{"formula": "SrAu2SiSe4(100)", "sg": "#23", "case": "13.1 Å thick film", "xc": "r²SCAN", "ionisation energy [eV]": 5.72}
{"formula": "Ti2Ir2Co2ZnAl", "sg": "#115", "case": "neutral Zn antisite on the Al site, 32-atom host supercell", "xc": "r²SCAN", "density of states within about 0.4 eV of the Fermi energy [states/eV per atom]": 0.342, "spin polarisation near the Fermi level [%]": 48.34, "net spin magnetisation per cell [Bohr magnetons]": 3.517, "largest on-site spin moment [Bohr magnetons]": 1.041}
{"formula": "titanium tantalum carbide TiTaC2", "sg": "#166", "case": "Mn dopant on a Ta site (site 1 of 2), 25% Mn-doped", "xc": "r²SCAN", "density of states within about 0.4 eV of the Fermi energy [states/eV per atom]": 0.244, "spin polarisation near the Fermi level [%]": -8.94, "net spin magnetisation per cell [Bohr magnetons]": 2.435, "largest on-site spin moment [Bohr magnetons]": 2.588}
{"formula": "yttrium scandium sulfide YSc2S3", "sg": "#164", "xc": "r²SCAN", "cell volume per atom [Å3/atom]": 18.8}
{"formula": "Cd2Ir2AlSn3 intermetallic", "sg": "#8", "xc": "vdW-DF-C09", "remark": "doubtful: it includes the strain energy of another functional's geometry", "formation energy referenced to the Cmcm phases of CdIrSn2 and CdIrAl2 [meV per atom]": -1.879}
{"formula": "titanium palladium silicide Ti2PdSi2", "sg": "#127", "case": "neutral missing Ti atom, supercell size: 30 atoms, reference: pure elements", "xc": "PBEsol", "formation energy E_f [eV]": 2.82}
{"formula": "barium copper sulfide BaCu3S3", "sg": "#223", "xc": "r²SCAN", "unit cell dimension a [Å]": 6.467}
{"formula": "LiCeCu2P2", "case": "(11-20) film, about 8 Å thick, with Y for the outermost Ce", "xc": "PBEsol", "total magnetic moment per atom [μB per atom]": 0.07}